crystal & case & theory & remark & result \\
\hline
low-density a-InGaZnO$_4$ model with ρ = 5.53 g·cm⁻³ & In atom (neighbours O at 2.05, 2.07, 2.18, 2.19 and 2.32 Å; nearest metal Ga at 3.22 Å; 7.83 Å from the defect) at an O vacancy (charge +1; the missing O was bonded to 1 Ga and 2 Zn; nearest metals Ga at 1.8 Å, Zn at 1.9 Å, Zn at 2.2 Å, Zn at 3.2 Å and Zn at 3.5 Å) & r²SCAN & not checked against measurements; a learned potential made the glass; this method's Ga and In couplings were 30 to 70% too small in two measured radicals; the isotropic part lacks core polarization; this form is never the stable one in HSE06 & isotropic ¹¹⁵In hyperfine coupling 177 MHz; principal ¹¹⁵In hyperfine value (smallest in size) 174 MHz; principal ¹¹⁵In hyperfine value (middle in size) 174 MHz; principal ¹¹⁵In hyperfine value (largest in size) 183 MHz \\
the gas-phase ion-pair formation e⁻ + MoH(CO) → MoH⁻ + CO⁺ + e⁻ & - & PBE0-D3(BJ)//ωB97X-D3(BJ) & not checked against measurements; a ground state's spin is unsure & thermochemical threshold energy at 0 K 14.61 eV \\